DFT results

Calculations on SrAgBiSe3 (P21/m) with LDA (remark: doubtful) yield a hole effective mass (harmonic mean over directions) of 1.134 m0.
Calculations on chalcopyrite MgSnSb₂ with PBEsol yield a hole effective mass (harmonic mean over directions) of 0.083 m0.
With LDA, we obtain for ordered Sn₀.₅Si₀.₅O₂ (I4̄m2, no. 119) a hole effective mass (harmonic mean over directions) of 2.757 m0.
Calculations on CsAgCdSe₂ (I4̄m2, no. 119) with PBEsol yield a hole effective mass (harmonic mean over directions) of 0.413 m0.
Calculations on CdZn₅Se₆ (R3, no. 146) with LDA yield a hole effective mass (harmonic mean over directions) of 0.236 m0.
Calculations on KGdS₂ (R3̄m, no. 166) with r²SCAN yield a hole effective mass (harmonic mean over directions) of 0.529 m0 and a maximum spin magnetic moment on a single atom of 6.766 Bohr magnetons.
Calculations on ordered Cs₀.₅Na₀.₅ZnAs₀.₅P₀.₅ (P4mm, no. 99) ((1+1) SL) with PBEsol yield a hole effective mass (harmonic mean over directions) of 0.387 m0.
Calculations on AgAuSnO2 (C2/c) with r²SCAN (remark: doubtful) yield a hole effective mass (harmonic mean over directions) of 0.461 m0.